Calculated properties

| Formula | Symmetry | Case | Theory | Volume [Å^3/atom] |
|---|---|---|---|---|
| Au$_2$Zr | No. 139 | - | PET-OMat-S (machine-learned potential) | 19.0 |
| BaO$_6$SrZr$_2$ | No. 123 | P = 1.5 GPa | PET-OMat-S (machine-learned potential) | 14.7 |
| BGaN$_2$ | No. 156 | - | MS2 | 8.8 |
| AuMgPd$_6$ | No. 123 | ε$_{biax}$ = +3% in the (110) plane | PET-OMAD-S (machine-learned potential) | 15.5 |
| Pt4GeSi | P-6m2 | - | DFT (PBE) | 15.6 |
| In$_3$Pt$_2$Zn | No. 160 | - | PET-OMat-S (machine-learned potential) | 21.6 |
| Ge$_6$TiVW | No. 3 | +1.2% [010] uniaxial strain | DFT (PBE) | 15.5 |
| rock-salt BiLu | No. 225 | - | MACE-MPA-0 (machine-learned potential) | 29.9 |